Ag1 Na2 S3 Sb1 (space group Cm, #8) was studied in r2SCAN meta-GGA, where its optical dielectric constant calculated with r2SCAN equals 5.28.

KAuF6 (potassium hexafluoroaurate) (space group R-3, #148) was studied in r2SCAN meta-GGA, where its optical dielectric constant calculated with r2SCAN equals 2.55.

B2 K1 O6 Ta1 (space group R-3, #148) was studied in r2SCAN meta-GGA, where its optical dielectric constant calculated with r2SCAN equals 3.17.

Ba3SiO (space group R-3c) was studied in r2SCAN meta-GGA, where its optical dielectric constant calculated with r2SCAN equals 15.30.